1. tetragonal HfTiAuCu (P4mm): mBEEF density of states within about 0.2 eV of the Fermi level 0.522 states/eV per atom, mean Fermi velocity 4.233 10⁵ m/s
2. trigonal BaSr2As2 (P-3m1): mTASK (remark: doubtful) hole mass (harmonic mean over directions) 1.562 m_e
3. tetragonal Zr3FeRh2 (P4/mmm): DFT (PBEsol) transverse speed of sound in a polycrystal 1.971 km/s, elastic Debye temperature 260.3 K
4. A15 V3Pt: r2SCAN meta-GGA lattice constant a 4.783 Å, density 10.56 g/cm³, mean distance to the nearest neighbour 2.462 Å, shortest distance from V to its first shell of neighbours 2.392 Å, longest distance from V to its first shell of neighbours 2.929 Å [experimental value: a = 4.814 Å (A15)]
5. Mg2Rh3In (Cmmm), -2.25% uniaxial strain along [100]: HSE12s volume 15.0 Å³ per atom
6. Be2Zn3Se4Te (R3m): r2SCAN meta-GGA (remark: without LO-TO splitting) highest zone-center phonon frequency 536 cm⁻¹
7. tetragonal Zr2N2O (I4/mmm): DFT (PBEsol) formation energy -2.23 eV per atom
8. CoMn2Ni (P4/mmm): DFT (PBEsol) (remark: not the ground state) volume 10.3 Å³ per atom
9. tetragonal K3AuI2 (I4/mmm): r2SCAN meta-GGA lowest optical phonon at the zone centre (negative if imaginary) 21.13 cm⁻¹, mean electronic relative permittivity 3.044, long-wavelength refractive index (mean over directions) 1.745, birefringence (extraordinary less ordinary index) -0.011
10. cubic TiAsH (F-43m): MACE-MPA-0 (machine-learned potential) formation energy -0.09 eV per atom
11. orthorhombic Ca2ZnNi2 (Immm), lattice parameters set to Ca2MgNi2 values: DFT (PBEsol) (remark: without LO-TO splitting) highest zone-center phonon frequency 219 cm⁻¹
12. trigonal Pt2Ga2Al (P-3m1): DFT (PBEsol) (remark: without LO-TO splitting) highest zone-center phonon frequency 318 cm⁻¹
13. orthorhombic MnNiIrPt (Pmmm): HSE06 hybrid DFT calculated band gap 0.00 eV
14. orthorhombic silver aluminium oxide (Pna21): HSE06 hybrid DFT formation energy -1.98 eV per atom
15. trigonal PtSi4C4Sn (P3m1): DFT (PBEsol) lowest optical phonon at the zone centre (negative if imaginary) 49.52 cm⁻¹
16. tetragonal GeSi5 (I-4m2): r2SCAN meta-GGA lowest optical phonon at the zone centre (negative if imaginary) 124.2 cm⁻¹, mean lattice thermal conductivity at 300 K 69.69 W/(m K), lattice thermal conductivity across the c axis at 300 K 76.04 W/(m K), mean lattice thermal conductivity at 300 K with a single isotope of each element 77.79 W/(m K)
17. triclinic As2OSeS (P1): HSE06+D3(BJ) (remark: doubtful: the cell and its end members may not have kept one structure) energy of mixing from As2OS2 and As2OSe2 in the P1 structure 14.76 meV/atom
18. rhombohedral Sc2LiCuO4 (R-3m), 1/1 superlattice: SevenNet-0 (machine-learned potential) formation energy -2.63 eV per atom
19. AuBiW2O8 (P-1): HSE06 hybrid DFT mean electron effective mass 1.12 electron masses
20. trigonal ScSiTe3 (P-31m): PET-OMat-S+D3(BJ) (machine-learned potential) shear modulus (Hill average) 20.31 GPa, Young's modulus (Hill average) 49.00 GPa, elastic constant C11 77.47 GPa, elastic constant C12 18.37 GPa, elastic constant C13 10.56 GPa, elastic constant C33 35.85 GPa
21. trigonal LaY2LuO6 (P3m1): TM calculated smallest direct gap 4.090 eV
22. rhombohedral NaAlTe2 (R-3m): CAM-B3LYP calculated band gap 3.45 eV
23. cubic La3YO (Pm-3m), pressure: 2 GPa: HSE06 hybrid DFT (remark: without LO-TO splitting) highest zone-center phonon frequency 286 cm⁻¹
24. orthorhombic Ta2WMoP4 (Pmm2): MACE-MPA-0 (machine-learned potential) (remark: without LO-TO splitting) highest zone-center phonon frequency 289 cm⁻¹